## monoclinic TiNb2Mo5 (space group Cm, No. 8)
GGA-PBE results
ΔEf: -0.10 eV/atom

## tetragonal BaMnSb2 (space group I4/mmm, No. 139)
PET-OMat-S (machine-learned potential) results
ΔEf: -0.46 eV/atom

## rhombohedral Pb2Si3C3Sn2 (space group R3m, No. 160)
r²SCAN results
remark: doubtful: it includes the strain energy of another functional's geometry
ΔEf: 0.43 eV/atom

## trigonal AlBP2 (space group P3m1, No. 156)
GGA-PBE results
ΔEf: -0.22 eV/atom

## GaAl4As5 (space group R3m)
GGA-PBE results
ΔEf: -0.47 eV/atom

## Al3Sn (space group C2/m)
GGA-PBE results
remark: doubtful: it includes the strain energy of another functional's geometry
ΔEf: 0.16 eV/atom

## monoclinic LaYTa2O8 (space group C2, No. 5)
r²SCAN results
ΔEf: -3.53 eV/atom

## cubic Pr4NiIn (space group F-43m, No. 216)
GGA-PBE results
ΔEf: -0.29 eV/atom

## rhombohedral InScO3 (space group R32, No. 155)
GGA-PBEsol results
ΔEf: -2.62 eV/atom

## monoclinic GeSi2N4 (space group Pm, No. 6)
PET-MAD-S 1.6 (machine-learned potential) results
ΔEf: -0.92 eV/atom

## hexagonal MgCuO2 (space group P-6m2, No. 187)
GGA-PBEsol results
ΔEf: -1.65 eV/atom

## CaZrAs2Si2 (space group Imm2)
PET-OMat-S (machine-learned potential) results
ΔEf: -0.31 eV/atom

## monoclinic BiSbS3 (space group Cm, No. 8)
MACE-MPA-0 (machine-learned potential) results
remark: doubtful: it includes the strain energy of another functional's geometry
ΔEf: -0.23 eV/atom

## rhombohedral CaGeSi (space group R3m, No. 160)
PET-OMAD-S (machine-learned potential) results
ΔEf: -0.47 eV/atom

## CoAg (space group P-3m1)
GGA-PBEsol results
remark: doubtful: it includes the strain energy of another functional's geometry
ΔEf: 0.29 eV/atom

## orthorhombic CdZnGeO4 (space group Imma, No. 74)
MACE-MPA-0 (machine-learned potential) results
ΔEf: -1.48 eV/atom

## monoclinic LaLuTa2S8 (space group Cm, No. 8)
revPBE results
remark: doubtful: it includes the strain energy of another functional's geometry
ΔEf: -1.20 eV/atom

## trigonal Mo3O (space group P-31c, No. 163)
GGA-PBE results
remark: doubtful: it includes the strain energy of another functional's geometry
ΔEf: -0.25 eV/atom

## rhombohedral Bi2RuFeO6 (space group R3, No. 146)
GGA-PBE results
remark: doubtful: it includes the strain energy of another functional's geometry
ΔEf: -1.03 eV/atom

## orthorhombic ScAlPAs (space group Pmn21, No. 31)
optB88-vdW results
remark: doubtful: it includes the strain energy of another functional's geometry
ΔEf: -0.82 eV/atom

## trigonal HfSSe (space group P3m1, No. 156), P3m1 chemical order, 25% hetero-pairs
PBE+D3(BJ) results
ΔEf: -1.51 eV/atom

## cubic KCu3VS4 (space group P-43m, No. 215)
revPBE results
ΔEf: -0.64 eV/atom

## rhombohedral Pt4Pd (space group R-3m, No. 166)
PET-MAD-S 1.6 (machine-learned potential) results
ΔEf: -0.02 eV/atom

## TaSiC2 (space group P63mc)
LDA results
ΔEf: 0.10 eV/atom

## rhombohedral KYF2I2 (space group R3m, No. 160)
r2SCAN+rVV10+SOC results
remark: doubtful: it includes the strain energy of another functional's geometry
ΔEf: -2.72 eV/atom

## orthorhombic NbMo (space group Cmmm, No. 65)
GGA-PBE results
ΔEf: -0.08 eV/atom

## monoclinic CuCl2 (cupric chloride) (space group P21/c, No. 14)
PBE+D3 results
remark: doubtful: it includes the strain energy of another functional's geometry
ΔEf: -0.49 eV/atom
measured: CuCl2 (C2/m): formation enthalpy -220.1 kJ/mol (298 K)

## hexagonal NbMo3S8 (space group P-6m2, No. 187)
r²SCAN results
remark: doubtful: it includes the strain energy of another functional's geometry
ΔEf: -1.01 eV/atom

## NiCu (space group P-6m2)
r²SCAN results
ΔEf: 0.06 eV/atom

## orthorhombic PdNi3 (space group Cmmm, No. 65)
GGA-PBEsol results
ΔEf: 0.06 eV/atom

## orthorhombic Mg3Zn5Te8 (space group Pmm2, No. 25), Pmm2 chemical order, 25% hetero-pairs
r²SCAN results
ΔEf: -0.74 eV/atom

## monoclinic CdZn5O6 (space group Cm, No. 8)
MACE-MPA-0 (machine-learned potential) results
ΔEf: -1.48 eV/atom